First-principles data

CuIn2 (space group C2/m), (010) surface, 6.9 Å film by DFT-PBEsol => mean nearest-neighbour (NN) spacing 2.568 Å, separation of the film's two opposite outermost atomic planes 5.054 Å, shortest interatomic distance 2.507 Å
(010)-oriented ordered Hf₀.₅Ti₀.₅O₂ surface (space group P2₁2₁2), 7.6 Å thick film by rSCAN => calculated smallest direct gap 2.915 eV
Be9MgGa2 (space group P-62m) by PET-OMAD-S (machine-learned potential) => polycrystalline shear modulus in the Voigt-Reuss-Hill approximation 25.99 GPa, modulus of elasticity (Hill average) 70.73 GPa, frequency of the highest optical mode at Γ in the computed cell 573.7 cm^-1
(110)-oriented SnS₂ surface (space group I4̄2d), 5.7 Å thick film by DFT-PBE => electron affinity 4.0 eV; vs experiment: SnS2 (P-3m1): electron affinity = 4.24 eV